Calculated properties

| Crystal | Symmetry | System | Method | Calculated widest band gap in the vicinity of the Fermi level [eV] | Calculated gap between the highest occupied and lowest unoccupied levels [eV] |
|---|---|---|---|---|---|
| NaBTiO4 | I-4 | - | hybrid DFT (HSE06) | 5.876 | 5.876 |
| Pt4Ti4GeSi3 | R3m | - | r2SCANh | 1.648 | 1.648 |
| Sb6S4Te5 | - | two-dimensional (2D) nanosheet | DFT (PBEsol) | 0.735 | 0.735 |
| BaCa2MgSe4 | Cmcm | - | r2SCAN+D4 | 2.371 | 2.371 |